Computed values

Within PBEsol ΔSCF on r²SCAN geometries, a tellurium divacancy (Vac_Te–Vac_Te) in zinc-blende cadmium telluride in #216 (charge +2, atom: Te with 4 Cd at 2.78 to 2.92 Å, 4.6 Å from the defect) (remark: such values missed their lab check, which had only other elements) is found to have a Te 3d XPS chemical shift relative to the defect-free host of 0.70 eV.